Relaxed structures from a DFT study of SiO2 (P41212); α-cristobalite structure, in tension along [100]

They can include metastable forms, forms that only their symmetry keeps from distorting, and reference structures, such as a clean host or a free molecule. Many lattices were held, and may come from another functional.

The crystal (SiO2), relaxed in r2SCAN with its tensile strain held at 1% and its other strains free:
{"group": "P2_12_12_1", "cell": {"a": 4.97, "b": 5.02, "c": 6.913}, "sites": [["O", "4a", 0.0114, 0.6029, 0.1959], ["O", "4a", 0.1384, 0.7384, 0.5577], ["Si", "4a", 0.0534, 0.2995, 0.1254]]}

The crystal (SiO2), relaxed in r2SCAN with its tensile strain held at 2.5% and its other strains free:
{"group": "P2_12_12_1", "cell": {"a": 4.967, "b": 5.094, "c": 6.932}, "sites": [["O", "4a", 0.0093, 0.0887, 0.202], ["O", "4a", 0.1371, 0.239, 0.5582], ["Si", "4a", 0.0538, 0.7927, 0.126]]}

The crystal (SiO2), relaxed in r2SCAN with its tensile strain held at 5% and its other strains free:
{"group": "P2_12_12_1", "cell": {"a": 4.965, "b": 5.219, "c": 6.968}, "sites": [["O", "4a", 0.0044, 0.0613, 0.2149], ["O", "4a", 0.136, 0.2399, 0.5588], ["Si", "4a", 0.054, 0.7796, 0.1269]]}

The crystal (SiO2), relaxed in r2SCAN with its tensile strain held at 7.5% and its other strains free:
{"group": "P2_12_12_1", "cell": {"a": 4.967, "b": 5.343, "c": 6.999}, "sites": [["O", "4a", 0.0012, 0.0182, 0.2614], ["O", "4a", 0.1361, 0.7445, 0.5594], ["Si", "4a", 0.0537, 0.2588, 0.1277]]}

The crystal (SiO2), relaxed in r2SCAN with its tensile strain held at 6.25% and its other strains free:
{"group": "P2_12_12_1", "cell": {"a": 4.964, "b": 5.281, "c": 6.984}, "sites": [["O", "4a", 0.0019, 0.044, 0.224], ["O", "4a", 0.1355, 0.2414, 0.5592], ["Si", "4a", 0.0541, 0.7713, 0.1273]]}

The crystal (SiO2), relaxed in r2SCAN with its tensile strain held at 6.88% and its other strains free:
{"group": "P2_12_12_1", "cell": {"a": 4.964, "b": 5.312, "c": 6.995}, "sites": [["O", "4a", 0.0015, 0.0319, 0.231], ["O", "4a", 0.1354, 0.2438, 0.5595], ["Si", "4a", 0.0541, 0.7654, 0.1275]]}

The crystal (SiO2), relaxed in r2SCAN with its tensile strain held at 10% and its other strains free:
{"group": "P2_12_12_1", "cell": {"a": 4.977, "b": 5.467, "c": 6.89}, "sites": [["O", "4a", 0.0003, 0.0021, 0.2487], ["O", "4a", 0.1383, 0.2495, 0.5605], ["Si", "4a", 0.0518, 0.7511, 0.1295]]}

The crystal (SiO2), relaxed in r2SCAN with its tensile strain held at 8.75% and its other strains free:
{"group": "P2_12_12_1", "cell": {"a": 4.969, "b": 5.405, "c": 6.95}, "sites": [["O", "4a", 0.0001, 0.999, 0.2507], ["O", "4a", 0.1363, 0.2503, 0.5602], ["Si", "4a", 0.0532, 0.7495, 0.1286]]}

The crystal (SiO2), relaxed in r2SCAN with its tensile strain held at 9.38% and its other strains free:
{"group": "P2_12_12_1", "cell": {"a": 4.971, "b": 5.436, "c": 6.917}, "sites": [["O", "4a", 0.0004, 0.0011, 0.2494], ["O", "4a", 0.1368, 0.2502, 0.5606], ["Si", "4a", 0.0528, 0.7505, 0.1291]]}

The crystal (SiO2), relaxed in r2SCAN with its tensile strain held at 9.06% and its other strains free:
{"group": "P2_12_12_1", "cell": {"a": 4.971, "b": 5.421, "c": 6.934}, "sites": [["O", "4a", 0.0005, 0.4986, 0.251], ["O", "4a", 0.1369, 0.7508, 0.5603], ["Si", "4a", 0.0528, 0.2494, 0.1288]]}

The crystal (SiO2), relaxed in r2SCAN with its tensile strain held at 12.5% and its other strains free:
{"group": "P2_12_12_1", "cell": {"a": 4.989, "b": 5.591, "c": 6.756}, "sites": [["O", "4a", 0.0005, 0.0004, 0.2499], ["O", "4a", 0.1405, 0.2505, 0.5619], ["Si", "4a", 0.0499, 0.7502, 0.1315]]}

The crystal (SiO2), relaxed in r2SCAN with its tensile strain held at 15% and its other strains free:
{"group": "P2_12_12_1", "cell": {"a": 5.0, "b": 5.716, "c": 6.625}, "sites": [["O", "4a", 0.0011, 0.0004, 0.25], ["O", "4a", 0.1425, 0.251, 0.5633], ["Si", "4a", 0.0482, 0.7502, 0.1335]]}

The crystal (SiO2), relaxed in r2SCAN with its tensile strain held at 17.5% and its other strains free:
{"group": "P2_12_12_1", "cell": {"a": 5.014, "b": 5.84, "c": 6.492}, "sites": [["O", "4a", 0.001, 0.501, 0.2494], ["O", "4a", 0.145, 0.7506, 0.5648], ["Si", "4a", 0.0462, 0.2505, 0.1355]]}

The crystal (SiO2), relaxed in r2SCAN with its tensile strain held at 20% and its other strains free:
{"group": "P2_12_12_1", "cell": {"a": 5.029, "b": 5.964, "c": 6.353}, "sites": [["O", "4a", 0.0001, 0.5001, 0.2499], ["O", "4a", 0.1471, 0.75, 0.5666], ["Si", "4a", 0.0446, 0.25, 0.1375]]}

The crystal (SiO2), relaxed in r2SCAN with its tensile strain held at 22.5% and its other strains free:
{"group": "P2_12_12_1", "cell": {"a": 5.044, "b": 6.089, "c": 6.215}, "sites": [["O", "4a", 0.0001, 0.4993, 0.2505], ["O", "4a", 0.149, 0.7503, 0.5686], ["Si", "4a", 0.043, 0.2496, 0.1395]]}

The crystal (SiO2), relaxed in r2SCAN with its tensile strain held at 25% and its other strains free:
{"group": "P2_12_12_1", "cell": {"a": 5.061, "b": 6.077, "c": 6.213}, "sites": [["O", "4a", 0.0989, 0.8206, 0.0003], ["O", "4a", 0.25, 0.4992, 0.249], ["Si", "4a", 0.2085, 0.3914, 0.4994]]}

The crystal (SiO2), relaxed in r2SCAN with its tensile strain held at 27.5% and its other strains free:
{"group": "P2_12_12_1", "cell": {"a": 5.081, "b": 5.943, "c": 6.337}, "sites": [["O", "4a", 0.0965, 0.8225, 0.9999], ["O", "4a", 0.25, 0.5, 0.2503], ["Si", "4a", 0.2102, 0.3933, 0.5001]]}

The crystal (SiO2), relaxed in r2SCAN with its tensile strain held at 30% and its other strains free:
{"group": "P2_12_12_1", "cell": {"a": 5.1, "b": 5.813, "c": 6.461}, "sites": [["O", "4a", 0.0946, 0.8245, 0.0001], ["O", "4a", 0.2496, 0.4991, 0.2486], ["Si", "4a", 0.2115, 0.395, 0.4991]]}

The crystal (SiO2), relaxed in r2SCAN with its tensile strain held at 32.5% and its other strains free:
{"group": "P2_12_12_1", "cell": {"a": 5.128, "b": 5.704, "c": 6.586}, "sites": [["O", "4a", 0.0901, 0.8252, 0.0004], ["O", "4a", 0.2499, 0.5008, 0.749], ["Si", "4a", 0.2141, 0.3965, 0.4993]]}

The crystal (SiO2), relaxed in r2SCAN with its tensile strain held at 35% and its other strains free:
{"group": "P2_12_12_1", "cell": {"a": 5.151, "b": 5.584, "c": 6.71}, "sites": [["O", "4a", 0.088, 0.8267, 0.0004], ["O", "4a", 0.2497, 0.5003, 0.7498], ["Si", "4a", 0.2152, 0.398, 0.4999]]}

The crystal (SiO2), relaxed in r2SCAN with its tensile strain held at 37.5% and its other strains free:
{"group": "P2_12_12_1", "cell": {"a": 5.185, "b": 5.476, "c": 6.834}, "sites": [["O", "4a", 0.0832, 0.827, 0.9988], ["O", "4a", 0.2488, 0.4996, 0.2489], ["Si", "4a", 0.2178, 0.3994, 0.4993]]}

The crystal (SiO2), relaxed in r2SCAN with its tensile strain held at 40% and its other strains free:
{"group": "P2_12_12_1", "cell": {"a": 5.207, "b": 5.358, "c": 6.958}, "sites": [["O", "4a", 0.0816, 0.8286, 0.0013], ["O", "4a", 0.249, 0.5006, 0.7495], ["Si", "4a", 0.2186, 0.4008, 0.4998]]}

The crystal (SiO2), relaxed in r2SCAN with its tensile strain held at 42.5% and its other strains free:
{"group": "P2_12_12_1", "cell": {"a": 5.237, "b": 5.262, "c": 7.083}, "sites": [["O", "4a", 0.078, 0.8289, 0], ["O", "4a", 0.25, 0.4997, 0.2498], ["Si", "4a", 0.2204, 0.402, 0.5001]]}

The crystal (SiO2), relaxed in r2SCAN with its tensile strain held at 45% and its other strains free:
{"group": "P2_12_12_1", "cell": {"a": 5.168, "b": 5.267, "c": 7.207}, "sites": [["O", "4a", 0.0791, 0.3246, 0.748], ["O", "4a", 0.2485, 0.9987, 0.4988], ["Si", "4a", 0.1531, 0.0281, 0.7496]]}

The crystal (SiO2), relaxed in r2SCAN with its tensile strain held at 47.5% and its other strains free:
{"group": "P2_12_12_1", "cell": {"a": 5.079, "b": 5.294, "c": 7.331}, "sites": [["O", "4a", 0.0794, 0.3217, 0.7503], ["O", "4a", 0.2488, 0.0005, 0.4993], ["Si", "4a", 0.1541, 0.0267, 0.7506]]}

The crystal (SiO2), relaxed in r2SCAN with its tensile strain held at 46.25% and its other strains free:
{"group": "P2_12_12_1", "cell": {"a": 5.126, "b": 5.28, "c": 7.269}, "sites": [["O", "4a", 0.0792, 0.3232, 0.7502], ["O", "4a", 0.249, 0.0004, 0.4995], ["Si", "4a", 0.1536, 0.0274, 0.7504]]}

The crystal (SiO2), relaxed in r2SCAN with its tensile strain held at 43.75% and its other strains free:
{"group": "P2_12_12_1", "cell": {"a": 5.217, "b": 5.253, "c": 7.145}, "sites": [["O", "4a", 0.0789, 0.3261, 0.749], ["O", "4a", 0.249, 0.9994, 0.4993], ["Si", "4a", 0.1525, 0.0288, 0.7499]]}

The crystal (SiO2), relaxed in r2SCAN with its tensile strain held at 42.5% and its other strains free:
{"group": "P2_12_12_1", "cell": {"a": 5.032, "b": 5.643, "c": 7.083}, "sites": [["O", "4a", 0.1053, 0.8335, 0.0005], ["O", "4a", 0.244, 0.5026, 0.7491], ["Si", "4a", 0.2011, 0.3848, 0.5481]]}

The crystal (SiO2), relaxed in r2SCAN with its tensile strain held at 41.25% and its other strains free:
{"group": "P2_12_12_1", "cell": {"a": 5.22, "b": 5.309, "c": 7.02}, "sites": [["O", "4a", 0.0805, 0.829, 0.9995], ["O", "4a", 0.2486, 0.5007, 0.2504], ["Si", "4a", 0.2189, 0.4013, 0.5003]]}

The crystal (SiO2), relaxed in r2SCAN with its tensile strain held at 41.87% and its other strains free:
{"group": "P2_12_12_1", "cell": {"a": 5.227, "b": 5.296, "c": 7.051}, "sites": [["O", "4a", 0.0798, 0.8289, 0.9999], ["O", "4a", 0.2499, 0.5, 0.2499], ["Si", "4a", 0.2192, 0.4014, 0.5002]]}

The crystal (SiO2), relaxed in r2SCAN with its tensile strain held at 41.25% and its other strains free:
{"group": "P2_12_12_1", "cell": {"a": 5.059, "b": 5.594, "c": 7.02}, "sites": [["O", "4a", 0.1015, 0.8334, 0.0001], ["O", "4a", 0.246, 0.5026, 0.749], ["Si", "4a", 0.205, 0.389, 0.5406]]}

The crystal (SiO2), relaxed in r2SCAN with its tensile strain held at 40.62% and its other strains free:
{"group": "P2_12_12_1", "cell": {"a": 5.213, "b": 5.336, "c": 6.989}, "sites": [["O", "4a", 0.0812, 0.8288, 0.9995], ["O", "4a", 0.2486, 0.5008, 0.2504], ["Si", "4a", 0.2186, 0.4009, 0.5003]]}

The crystal (SiO2), relaxed in r2SCAN with its tensile strain held at 40.62% and its other strains free:
{"group": "P2_12_12_1", "cell": {"a": 5.085, "b": 5.574, "c": 6.989}, "sites": [["O", "4a", 0.0974, 0.832, 0.9997], ["O", "4a", 0.2472, 0.5021, 0.749], ["Si", "4a", 0.2081, 0.3911, 0.5363]]}

The crystal (SiO2), relaxed in r2SCAN with its tensile strain held at 40% and its other strains free:
{"group": "P2_12_12_1", "cell": {"a": 5.1, "b": 5.549, "c": 6.958}, "sites": [["O", "4a", 0.0956, 0.8317, 0.9993], ["O", "4a", 0.2482, 0.5014, 0.7494], ["Si", "4a", 0.2096, 0.3928, 0.5326]]}

The crystal (SiO2), relaxed in r2SCAN with its tensile strain held at 38.75% and its other strains free:
{"group": "P2_12_12_1", "cell": {"a": 5.192, "b": 5.413, "c": 6.896}, "sites": [["O", "4a", 0.0837, 0.8283, 0.0015], ["O", "4a", 0.2487, 0.5003, 0.75], ["Si", "4a", 0.2175, 0.4001, 0.5001]]}

The crystal (SiO2), relaxed in r2SCAN with its tensile strain held at 39.38% and its other strains free:
{"group": "P2_12_12_1", "cell": {"a": 5.202, "b": 5.39, "c": 6.927}, "sites": [["O", "4a", 0.0826, 0.828, 0.0002], ["O", "4a", 0.2498, 0.5004, 0.7497], ["Si", "4a", 0.2178, 0.4003, 0.4999]]}

The crystal (SiO2), relaxed in r2SCAN with its tensile strain held at 39.38% and its other strains free:
{"group": "P2_12_12_1", "cell": {"a": 5.122, "b": 5.532, "c": 6.927}, "sites": [["O", "4a", 0.0925, 0.8308, 0.9994], ["O", "4a", 0.2488, 0.501, 0.7494], ["Si", "4a", 0.2119, 0.3944, 0.528]]}

The crystal (SiO2), relaxed in r2SCAN with its tensile strain held at 38.75% and its other strains free:
{"group": "P2_12_12_1", "cell": {"a": 5.146, "b": 5.52, "c": 6.896}, "sites": [["O", "4a", 0.0889, 0.8288, 0.0002], ["O", "4a", 0.2482, 0.5015, 0.7492], ["Si", "4a", 0.2138, 0.3961, 0.5225]]}

The crystal (SiO2), relaxed in r2SCAN with its tensile strain held at 38.12% and its other strains free:
{"group": "P2_12_12_1", "cell": {"a": 5.186, "b": 5.442, "c": 6.865}, "sites": [["O", "4a", 0.0842, 0.8279, 0.0009], ["O", "4a", 0.2493, 0.5003, 0.7499], ["Si", "4a", 0.2172, 0.3997, 0.5]]}

The crystal (SiO2), relaxed in r2SCAN with its tensile strain held at 38.12% and its other strains free:
{"group": "P2_12_12_1", "cell": {"a": 5.182, "b": 5.481, "c": 6.865}, "sites": [["O", "4a", 0.0839, 0.8264, 0.9994], ["O", "4a", 0.2492, 0.4975, 0.2482], ["Si", "4a", 0.2168, 0.3985, 0.5126]]}

The crystal (SiO2), relaxed in r2SCAN with its tensile strain held at 36.68% and its other strains free:
{"group": "P2_12_12_1", "cell": {"a": 5.172, "b": 5.509, "c": 6.793}, "sites": [["O", "4a", 0.0855, 0.8272, 0], ["O", "4a", 0.25, 0.4999, 0.2499], ["Si", "4a", 0.2165, 0.3989, 0.4999]]}

The crystal (SiO2), relaxed in r2SCAN with its tensile strain held at 37.13% and its other strains free:
{"group": "P2_12_12_1", "cell": {"a": 5.18, "b": 5.501, "c": 6.816}, "sites": [["O", "4a", 0.0843, 0.8265, 0.9999], ["O", "4a", 0.2499, 0.4999, 0.2499], ["Si", "4a", 0.217, 0.3989, 0.5037]]}

The crystal (SiO2), relaxed in PBEsol with its tensile strain held at 1% and its other strains free:
{"group": "P2_12_12_1", "cell": {"a": 5.024, "b": 5.074, "c": 7.018}, "sites": [["O", "4a", 0.0098, 0.0946, 0.1997], ["O", "4a", 0.1461, 0.24, 0.5544], ["Si", "4a", 0.0489, 0.7946, 0.1254]]}

The crystal (SiO2), relaxed in PBEsol with its tensile strain held at 2.5% and its other strains free:
{"group": "P2_12_12_1", "cell": {"a": 5.024, "b": 5.149, "c": 7.039}, "sites": [["O", "4a", 0.0078, 0.0794, 0.2066], ["O", "4a", 0.1454, 0.2408, 0.5547], ["Si", "4a", 0.0491, 0.7875, 0.1259]]}

The crystal (SiO2), relaxed in PBEsol with its tensile strain held at 5% and its other strains free:
{"group": "P2_12_12_1", "cell": {"a": 5.018, "b": 5.275, "c": 7.063}, "sites": [["O", "4a", 0.0027, 0.0494, 0.2213], ["O", "4a", 0.143, 0.2416, 0.556], ["Si", "4a", 0.05, 0.7734, 0.1267]]}

The crystal (SiO2), relaxed in PBEsol with its tensile strain held at 7.5% and its other strains free:
{"group": "P2_12_12_1", "cell": {"a": 5.026, "b": 5.401, "c": 7.05}, "sites": [["O", "4a", 0.0031, 0.4983, 0.2496], ["O", "4a", 0.1444, 0.2474, 0.5564], ["Si", "4a", 0.0489, 0.7492, 0.1278]]}

The crystal (SiO2), relaxed in PBEsol with its tensile strain held at 6.25% and its other strains free:
{"group": "P2_12_12_1", "cell": {"a": 5.021, "b": 5.338, "c": 7.077}, "sites": [["O", "4a", 0.0003, 0.5276, 0.2667], ["O", "4a", 0.1434, 0.2436, 0.556], ["Si", "4a", 0.0496, 0.7631, 0.1271]]}

The crystal (SiO2), relaxed in PBEsol with its tensile strain held at 10% and its other strains free:
{"group": "P2_12_12_1", "cell": {"a": 5.035, "b": 5.526, "c": 6.921}, "sites": [["O", "4a", 0.0018, 0.4987, 0.2496], ["O", "4a", 0.1461, 0.2486, 0.5578], ["Si", "4a", 0.0473, 0.7494, 0.1297]]}

The crystal (SiO2), relaxed in PBEsol with its tensile strain held at 8.75% and its other strains free:
{"group": "P2_12_12_1", "cell": {"a": 5.031, "b": 5.463, "c": 6.988}, "sites": [["O", "4a", 0.0017, 0.9992, 0.2509], ["O", "4a", 0.1453, 0.2519, 0.557], ["Si", "4a", 0.048, 0.7496, 0.1287]]}

The crystal (SiO2), relaxed in PBEsol with its tensile strain held at 8.12% and its other strains free:
{"group": "P2_12_12_1", "cell": {"a": 5.028, "b": 5.432, "c": 7.021}, "sites": [["O", "4a", 0, 0.9994, 0.2504], ["O", "4a", 0.1447, 0.2503, 0.5568], ["Si", "4a", 0.0485, 0.7497, 0.1282]]}

The crystal (SiO2), relaxed in PBEsol with its tensile strain held at 7.81% and its other strains free:
{"group": "P2_12_12_1", "cell": {"a": 5.026, "b": 5.416, "c": 7.034}, "sites": [["O", "4a", 0.0008, 0.4998, 0.2501], ["O", "4a", 0.1443, 0.2494, 0.5567], ["Si", "4a", 0.0488, 0.7499, 0.128]]}

The crystal (SiO2), relaxed in PBEsol with its tensile strain held at 12.5% and its other strains free:
{"group": "P2_12_12_1", "cell": {"a": 5.058, "b": 5.652, "c": 6.783}, "sites": [["O", "4a", 0.0009, 0.5, 0.2501], ["O", "4a", 0.1503, 0.2489, 0.5582], ["Si", "4a", 0.0447, 0.75, 0.1318]]}

The crystal (SiO2), relaxed in PBEsol with its tensile strain held at 15% and its other strains free:
{"group": "P2_12_12_1", "cell": {"a": 5.073, "b": 5.777, "c": 6.653}, "sites": [["O", "4a", 0.001, 0.4991, 0.2496], ["O", "4a", 0.1531, 0.2491, 0.559], ["Si", "4a", 0.0426, 0.7495, 0.1338]]}

The crystal (SiO2), relaxed in PBEsol with its tensile strain held at 17.5% and its other strains free:
{"group": "P2_12_12_1", "cell": {"a": 5.087, "b": 5.903, "c": 6.519}, "sites": [["O", "4a", 0.0005, 0.5002, 0.2502], ["O", "4a", 0.1556, 0.2496, 0.5602], ["Si", "4a", 0.0406, 0.75, 0.1358]]}

The crystal (SiO2), relaxed in PBEsol with its tensile strain held at 20% and its other strains free:
{"group": "P2_12_12_1", "cell": {"a": 5.107, "b": 6.029, "c": 6.381}, "sites": [["O", "4a", 0.0001, 0.5, 0.2501], ["O", "4a", 0.1579, 0.2499, 0.5616], ["Si", "4a", 0.0389, 0.75, 0.1378]]}

The crystal (SiO2), relaxed in PBEsol with its tensile strain held at 22.5% and its other strains free:
{"group": "P2_12_12_1", "cell": {"a": 5.123, "b": 6.154, "c": 6.24}, "sites": [["O", "4a", 0.0001, 0.5007, 0.2505], ["O", "4a", 0.1599, 0.2498, 0.5633], ["Si", "4a", 0.0374, 0.7504, 0.1399]]}

The crystal (SiO2), relaxed in PBEsol with its tensile strain held at 25% and its other strains free:
{"group": "P2_12_12_1", "cell": {"a": 5.144, "b": 6.105, "c": 6.28}, "sites": [["O", "4a", 0.0877, 0.8148, 0.0001], ["O", "4a", 0.2496, 0.4996, 0.7507], ["Si", "4a", 0.2142, 0.3918, 0.5004]]}

The crystal (SiO2), relaxed in PBEsol with its tensile strain held at 27.5% and its other strains free:
{"group": "P2_12_12_1", "cell": {"a": 5.166, "b": 5.971, "c": 6.405}, "sites": [["O", "4a", 0.0854, 0.8164, 0.9997], ["O", "4a", 0.2499, 0.5004, 0.2506], ["Si", "4a", 0.2157, 0.3936, 0.5004]]}

The crystal (SiO2), relaxed in PBEsol with its tensile strain held at 30% and its other strains free:
{"group": "P2_12_12_1", "cell": {"a": 5.184, "b": 5.842, "c": 6.531}, "sites": [["O", "4a", 0.0837, 0.8182, 0.9981], ["O", "4a", 0.2483, 0.5001, 0.2497], ["Si", "4a", 0.2169, 0.3954, 0.4998]]}

The crystal (SiO2), relaxed in PBEsol with its tensile strain held at 32.5% and its other strains free:
{"group": "P2_12_12_1", "cell": {"a": 5.208, "b": 5.725, "c": 6.657}, "sites": [["O", "4a", 0.0805, 0.8192, 0.9987], ["O", "4a", 0.2487, 0.5006, 0.2507], ["Si", "4a", 0.2187, 0.397, 0.5004]]}

The crystal (SiO2), relaxed in PBEsol with its tensile strain held at 35% and its other strains free:
{"group": "P2_12_12_1", "cell": {"a": 5.234, "b": 5.609, "c": 6.782}, "sites": [["O", "4a", 0.0777, 0.8202, 0.0001], ["O", "4a", 0.25, 0.5001, 0.2502], ["Si", "4a", 0.2203, 0.3985, 0.5001]]}

The crystal (SiO2), relaxed in PBEsol with its tensile strain held at 37.5% and its other strains free:
{"group": "P2_12_12_1", "cell": {"a": 5.267, "b": 5.502, "c": 6.908}, "sites": [["O", "4a", 0.0731, 0.8204, 0.9992], ["O", "4a", 0.2496, 0.5003, 0.2503], ["Si", "4a", 0.2227, 0.4, 0.5001]]}

The crystal (SiO2), relaxed in PBEsol with its tensile strain held at 40% and its other strains free:
{"group": "P2_12_12_1", "cell": {"a": 5.284, "b": 5.378, "c": 7.033}, "sites": [["O", "4a", 0.0727, 0.8224, 0.0004], ["O", "4a", 0.25, 0.5005, 0.2508], ["Si", "4a", 0.2229, 0.4015, 0.5004]]}

The crystal (SiO2), relaxed in PBEsol with its tensile strain held at 42.5% and its other strains free:
{"group": "P2_12_12_1", "cell": {"a": 5.289, "b": 5.313, "c": 7.159}, "sites": [["O", "4a", 0.0724, 0.3192, 0.75], ["O", "4a", 0.2498, 0.0001, 0.0002], ["Si", "4a", 0.1528, 0.0254, 0.7498]]}

The crystal (SiO2), relaxed in PBEsol with its tensile strain held at 45% and its other strains free:
{"group": "P2_12_12_1", "cell": {"a": 5.19, "b": 5.332, "c": 7.285}, "sites": [["O", "4a", 0.0736, 0.3177, 0.7496], ["O", "4a", 0.2489, 0.0003, 0.0014], ["Si", "4a", 0.1539, 0.0246, 0.7502]]}

The crystal (SiO2), relaxed in PBEsol with its tensile strain held at 43.75% and its other strains free:
{"group": "P2_12_12_1", "cell": {"a": 5.241, "b": 5.323, "c": 7.222}, "sites": [["O", "4a", 0.073, 0.3185, 0.7498], ["O", "4a", 0.2493, 0.0002, 0.0008], ["Si", "4a", 0.1533, 0.025, 0.7499]]}

The crystal (SiO2), relaxed in PBEsol with its tensile strain held at 42.5% and its other strains free:
{"group": "P2_12_12_1", "cell": {"a": 5.049, "b": 5.705, "c": 7.159}, "sites": [["O", "4a", 0.1054, 0.8333, 0.0004], ["O", "4a", 0.2447, 0.5024, 0.2505], ["Si", "4a", 0.2014, 0.3833, 0.4486]]}

The crystal (SiO2), relaxed in PBEsol with its tensile strain held at 41.25% and its other strains free:
{"group": "P2_12_12_1", "cell": {"a": 5.305, "b": 5.339, "c": 7.096}, "sites": [["O", "4a", 0.0702, 0.8215, 0.0001], ["O", "4a", 0.2494, 0.4992, 0.2494], ["Si", "4a", 0.2238, 0.402, 0.4999]]}

The crystal (SiO2), relaxed in PBEsol with its tensile strain held at 41.87% and its other strains free:
{"group": "P2_12_12_1", "cell": {"a": 5.307, "b": 5.323, "c": 7.127}, "sites": [["O", "4a", 0.0694, 0.8217, 0.9996], ["O", "4a", 0.2497, 0.4988, 0.2501], ["Si", "4a", 0.2248, 0.4021, 0.5006]]}

The crystal (SiO2), relaxed in PBEsol with its tensile strain held at 40.62% and its other strains free:
{"group": "P2_12_12_1", "cell": {"a": 5.299, "b": 5.365, "c": 7.065}, "sites": [["O", "4a", 0.0708, 0.8213, 0.0001], ["O", "4a", 0.2494, 0.4992, 0.2494], ["Si", "4a", 0.2235, 0.4016, 0.4998]]}

The crystal (SiO2), relaxed in PBEsol with its tensile strain held at 40% and its other strains free:
{"group": "P2_12_12_1", "cell": {"a": 5.153, "b": 5.651, "c": 7.033}, "sites": [["O", "4a", 0.0887, 0.8261, 0.0013], ["O", "4a", 0.2491, 0.5013, 0.2509], ["Si", "4a", 0.213, 0.3908, 0.4629]]}

The crystal (SiO2), relaxed in PBEsol with its tensile strain held at 38.75% and its other strains free:
{"group": "P2_12_12_1", "cell": {"a": 5.271, "b": 5.434, "c": 6.971}, "sites": [["O", "4a", 0.0744, 0.822, 0.0006], ["O", "4a", 0.2498, 0.4997, 0.7505], ["Si", "4a", 0.222, 0.4007, 0.5003]]}

The crystal (SiO2), relaxed in PBEsol with its tensile strain held at 39.38% and its other strains free:
{"group": "P2_12_12_1", "cell": {"a": 5.279, "b": 5.418, "c": 7.002}, "sites": [["O", "4a", 0.0736, 0.8219, 0.0004], ["O", "4a", 0.25, 0.4998, 0.2498], ["Si", "4a", 0.2222, 0.4009, 0.4998]]}

The crystal (SiO2), relaxed in PBEsol with its tensile strain held at 39.38% and its other strains free:
{"group": "P2_12_12_1", "cell": {"a": 5.176, "b": 5.637, "c": 7.002}, "sites": [["O", "4a", 0.0853, 0.8243, 0.0006], ["O", "4a", 0.2487, 0.5012, 0.2506], ["Si", "4a", 0.215, 0.3924, 0.4668]]}

The crystal (SiO2), relaxed in PBEsol with its tensile strain held at 38.75% and its other strains free:
{"group": "P2_12_12_1", "cell": {"a": 5.198, "b": 5.617, "c": 6.971}, "sites": [["O", "4a", 0.0824, 0.8228, 0.0008], ["O", "4a", 0.249, 0.5013, 0.251], ["Si", "4a", 0.2167, 0.3943, 0.4713]]}

The crystal (SiO2), relaxed in PBEsol with its tensile strain held at 38.12% and its other strains free:
{"group": "P2_12_12_1", "cell": {"a": 5.266, "b": 5.465, "c": 6.939}, "sites": [["O", "4a", 0.0746, 0.8215, 0.0003], ["O", "4a", 0.2499, 0.4998, 0.7504], ["Si", "4a", 0.2219, 0.4004, 0.5002]]}

The crystal (SiO2), relaxed in PBEsol with its tensile strain held at 38.12% and its other strains free:
{"group": "P2_12_12_1", "cell": {"a": 5.214, "b": 5.6, "c": 6.939}, "sites": [["O", "4a", 0.0802, 0.822, 0.001], ["O", "4a", 0.2498, 0.5011, 0.2507], ["Si", "4a", 0.2183, 0.3957, 0.4759]]}

The crystal (SiO2), relaxed in PBEsol with its tensile strain held at 37.5% and its other strains free:
{"group": "P2_12_12_1", "cell": {"a": 5.226, "b": 5.589, "c": 6.908}, "sites": [["O", "4a", 0.0784, 0.8212, 0.0005], ["O", "4a", 0.2496, 0.5012, 0.2507], ["Si", "4a", 0.2195, 0.3969, 0.4807]]}

The crystal (SiO2), relaxed in PBEsol with its tensile strain held at 36.25% and its other strains free:
{"group": "P2_12_12_1", "cell": {"a": 5.253, "b": 5.557, "c": 6.845}, "sites": [["O", "4a", 0.075, 0.8201, 0.9995], ["O", "4a", 0.2498, 0.5, 0.25], ["Si", "4a", 0.2216, 0.3992, 0.5]]}

The crystal (SiO2), relaxed in PBEsol with its tensile strain held at 36.88% and its other strains free:
{"group": "P2_12_12_1", "cell": {"a": 5.259, "b": 5.535, "c": 6.877}, "sites": [["O", "4a", 0.0748, 0.82, 0.0002], ["O", "4a", 0.2496, 0.4999, 0.7503], ["Si", "4a", 0.2217, 0.3993, 0.4958]]}

The crystal (SiO2), relaxed in RPBE with its tensile strain held at 1% and its other strains free:
{"group": "P2_12_12_1", "cell": {"a": 5.134, "b": 5.186, "c": 7.189}, "sites": [["O", "4a", 0.0067, 0.0766, 0.2085], ["O", "4a", 0.1634, 0.2431, 0.546], ["Si", "4a", 0.0402, 0.7858, 0.1254]]}

The crystal (SiO2), relaxed in RPBE with its tensile strain held at 2.5% and its other strains free:
{"group": "P2_12_12_1", "cell": {"a": 5.134, "b": 5.263, "c": 7.19}, "sites": [["O", "4a", 0.0053, 0.0614, 0.2158], ["O", "4a", 0.1623, 0.244, 0.5468], ["Si", "4a", 0.0406, 0.7788, 0.1259]]}

The crystal (SiO2), relaxed in RPBE with its tensile strain held at 5% and its other strains free:
{"group": "P2_12_12_1", "cell": {"a": 5.128, "b": 5.391, "c": 7.193}, "sites": [["O", "4a", 0.0011, 0.0224, 0.2367], ["O", "4a", 0.1596, 0.2467, 0.5486], ["Si", "4a", 0.0417, 0.7606, 0.1268]]}

The crystal (SiO2), relaxed in RPBE with its tensile strain held at 3.75% and its other strains free:
{"group": "P2_12_12_1", "cell": {"a": 5.13, "b": 5.327, "c": 7.191}, "sites": [["O", "4a", 0.0037, 0.5459, 0.2238], ["O", "4a", 0.1609, 0.745, 0.5477], ["Si", "4a", 0.0412, 0.2715, 0.1264]]}

The crystal (SiO2), relaxed in RPBE with its tensile strain held at 7.5% and its other strains free:
{"group": "P2_12_12_1", "cell": {"a": 5.145, "b": 5.519, "c": 7.097}, "sites": [["O", "4a", 0.0002, 0.502, 0.2513], ["O", "4a", 0.163, 0.2493, 0.5485], ["Si", "4a", 0.0395, 0.7509, 0.1285]]}

The crystal (SiO2), relaxed in RPBE with its tensile strain held at 6.25% and its other strains free:
{"group": "P2_12_12_1", "cell": {"a": 5.136, "b": 5.455, "c": 7.155}, "sites": [["O", "4a", 0.002, 0.996, 0.2479], ["O", "4a", 0.1614, 0.7489, 0.5485], ["Si", "4a", 0.0406, 0.2481, 0.1276]]}
